Task: estimate the DFT-HSE06 result for Ga$_{2}$InP$_{2}$As (I$\bar{4}$m2) (P = 1.5 GPa).
Answer: theoretical bandgap 1.72 eV

Q: What does rVV10 give for InGeS$_{3}$ (C2/m) (under biaxial strain of -1% in the (001) plane) (remark: without LO-TO splitting)?
A: The maximum zone-center phonon frequency (no LO-TO splitting) is 401 cm^-1.

Task: estimate the HISS result for SnAuSb$_{2}$ (Cmmm).
Answer: mean atomic volume 25.4 Å³ per atom

Task: estimate the DFT-PBEsol result for Rb4AuCl3 (Pm-3m) (remark: without LO-TO splitting).
Answer: maximum zone-center phonon frequency (no LO-TO splitting) 110 cm^-1

Q: What does DFT-PBEsol give for Cd$_{2}$Cs$_{2}$SSe$_{2}$ (C2/m)?
A: The hole effective mass m$_{h}$* harmonically averaged over directions is 0.618 m₀, the G$_{VRH}$ is 10.40 GPa, the Hill Young's modulus E$_{H}$ is 26.88 GPa, the ν$_{VRH}$ is 0.292 and the v$_{L}$ (polycrystal) is 2.672 km s⁻¹.

Task: estimate the DFT-r2SCAN result for Ca$_{3}$Te$_{2}$Se (Immm).
Answer: mean atomic volume 30.3 Å³ per atom

Task: estimate the MACE-MPA-0 (machine-learned potential) result for VWZrN$_{2}$ (Cc).
Answer: G$_{VRH}$ 81.77 GPa, Hill Young's modulus E$_{H}$ 219.9 GPa, ν$_{VRH}$ 0.344, v$_{L}$ (polycrystal) 5.899 km s⁻¹, shear sound speed (polycrystalline) 2.873 km s⁻¹ and θ$_{D}$ from the mean sound velocity 421.3 K

Q: What does DFT-PBEsol give for copper molybdate-III (remark: not the ground state)?
A: The wavenumber of the lowest-lying optical phonon at the Brillouin zone centre (negative if imaginary) is 97.28 cm^-1.

Task: estimate the BEEF-vdW result for RuMn$_{4}$Ta (F$\bar{4}$3m) (remark: without LO-TO splitting).
Answer: maximum zone-center phonon frequency (no LO-TO splitting) 307 cm^-1

Task: estimate the DFT-HSE06 result for SnAuNi (I4/mmm) (uniaxial strain ε = -1.5% along [100]).
Answer: mean density of states in a window of roughly ±0.2 eV centred on E$_{F}$ 0.443 states/eV per atom, energy relative to the unstrained structure 0.969 meV per atom and uniaxial tensile stress (negative in compression) -1.218 GPa

Task: estimate the BLYP+SOC result for CoRh$_{5}$ (P4/mmm) (P = 6 GPa).
Answer: mean density of states in a window of roughly ±0.4 eV centred on E$_{F}$ 1.374 states/eV per atom, largest atomic spin magnetic moment 1.336 Bohr magnetons and maximum magnitude of the site-projected orbital moment 0.065 Bohr magnetons

Q: What does DFT (LDA) give for Sn$_{2}$AuSrSi (I4mm)?
A: The mean density of states in a window of roughly ±0.2 eV centred on E$_{F}$ is 0.262 states/eV per atom.